Calculated properties

Ge, S substitutional adjacent to interstitial H, experimental lattice constants, q = +1 | r2SCAN (remark: such values missed their lab check; one k-point can split like atoms by about 0.3 eV) | initial-state Ge 2p BE shift vs. pristine bulk (one atom at 2.6 Å from the defect center, lower-valued of 2 distinct environments there): -0.38 eV | initial-state Ge 2p core-level binding energy shift relative to the pristine crystal, averaged over 3 atoms at 2.6 Å from the defect center (higher value of 2 inequivalent site types at that distance): 0.83 eV | average initial-state Ge 2p core-level shift (CLS, binding-energy scale) from pristine bulk for 3 atoms in the shell 4.0 Å from the defect center, lower in value of the shell's 2 environments: 0.06 eV | initial-state Ge 2p core-level binding energy shift relative to the pristine crystal, averaged over 4 atoms at 4.0 Å from the defect center (higher value of 2 inequivalent site types at that distance): 0.32 eV | initial-state Ge 2p BE shift vs. the perfect crystal (avg. of 3 atoms, 4.2 Å from defect center): 0.16 eV | initial-state Ge 2p BE shift vs. the perfect crystal (avg. of 3 atoms, 4.8 Å from defect center): 0.19 eV